Simulation summary

[r2SCAN on HSE06 geometries] m-hafnium dioxide, vacancy–Sc defect pair (VO–ScHf), charge 0, spin 1/2, on the O site with 3 Hf at a mean 2.08 Å, about C1 symmetry, nucleus: Hf with 6 O at 2.03 to 2.22 Å, with the most spin: spin density integrated over the atom's Voronoi cell = 0.287 electrons
[DD-PBE0 on HSE06 geometries] ordered Hf0.5Zr0.5O2 [Pc, #7], Ta–La defect pair (TaHf–LaHf), polar orthorhombic phase, Hf and Zr in alternate (001) planes, charge -1, spin 1/2, about C1 symmetry, nucleus: La with 8 O at 2.22 to 2.96 Å, part of the defect, 3.79 Å from the atom with the most spin: spin density integrated over the atom's Voronoi cell = 0.006 electrons
[PBEsol on HSE06 geometries] 4H-carborundum, vacancy–Sc defect pair (VC–ScSi), 4H polytype, charge -2, spin 1/2, on the hexagonal site of C and the quasi-cubic site of Si, about Cs symmetry, nucleus: Si with 3 C at 1.91 to 1.92 Å, 2.67 Å from the atom with the most spin: spin density integrated over the atom's Voronoi cell = 0.028 electrons
[DD-PBE0 on HSE06 geometries] aluminium nitride, vacancy–Sc defect pair (VN–ScAl), charge 0, spin 1/2, about Cs symmetry, nucleus: Al with 4 N at 1.86 to 1.90 Å, 3.26 Å from the atom with the most spin, mean of 2 alike: spin density integrated over the atom's Voronoi cell = 0.003 electrons